Simulation summary

crystal, symmetry, system, functional, me* [m_0]
Al2AsSb, P3m1, +1% uniaxial strain along [1-100], DFT-LDA, 0.19